{"compound": "4H-SiC", "space_group": "P63mc", "system": "F on C's site next to vanadium (V, which isn't a vacancy) on Si's site, 4H polytype, charge +2, spin 1, on the hexagonal site of C and the quasi-cubic site of Si, about C1 symmetry, nucleus: Si with 4 C at 1.85 to 1.91 Å, 3.1 Å from the atom with the most spin, mean of 2 alike", "method": "hybrid DFT (HSE06)", "atomic spin population (Voronoi partitioning) [electrons]": 0.007, "net s-electron spin within the atom's projector augmented-wave sphere [electrons]": 0.003, "p-projected spin magnetization within the atom's PAW sphere [electrons]": 0.004}
{"compound": "monoclinic hafnia", "space_group": "P2_1/c", "system": "scandium-tin pair (ScHf–SnHf), charge 0, spin 1/2, about C1 symmetry, nucleus: Sc with 7 O at 2.05 to 2.34 Å, part of the defect, 2.19 Å from the atom with the most spin", "method": "PBEsol on HSE06 geometries", "atomic spin population (Voronoi partitioning) [electrons]": -0.009}